Computed values

With scalar-relativistic PBE0, we obtain for a pair of neutral Fe and Hf atoms in vacuum (lowest electronic state found, relative to the separate atoms) (remark: not checked against measurements; lacks spin-orbit coupling, which matters here) an interaction energy (1 Å apart) of 118.2 eV, an interaction energy (1.1 Å apart) of 68.19 eV, an interaction energy (1.2 Å apart) of 38.52 eV, an interaction energy (1.3 Å apart) of 20.82 eV, an interaction energy (1.4 Å apart) of 10.47 eV and an interaction energy (1.5 Å apart) of 4.626 eV.
With harmonic transition-state theory on RPBE//rev-vdW-DF2, we obtain for *CH3CHC(O)CHCHCCH → *CH2CHC(O)CHCHCCH + *H over Mo(110) a log10 of the forward rate constant in s⁻¹ (200 °C) of 8.5, a log10 of the forward rate constant in s⁻¹ (300 °C) of 9.2, a log10 of the forward rate constant in s⁻¹ (400 °C) of 9.7 and a log10 of the backward rate constant in s⁻¹ (300 °C, per site at unit coverages) of 5.3.
Calculations on a pair of neutral Cu and Ge atoms in vacuum (lowest electronic state found, head-on collision, by centre-of-mass energy) with scalar-relativistic LDA (remark: not checked against measurements) yield a distance of closest approach (at 1000 eV) of 0.561 Å and a distance of closest approach (at 3000 eV) of 0.3921 Å.
Calculations on an isolated slab of 6 cation layers cleaved from bulk rutile SnO2 (P42/mnm) along the (101) plane (with 1 HCl taken up on each face per 27 Å² cell) with one-shot HSE06 on r2SCAN+rVV10 orbitals and geometries (remark: not checked against measurements; sensitive to the arrangement of H; the k-mesh can miss a band edge) yield an ionisation energy (mean of both faces) of 9.04 eV.